compound, method, E_rel (start = 0) [eV]
"Si: the Si(001) surface with 1 Si and 4 H added, structure 51d815", PBEsol, 0.62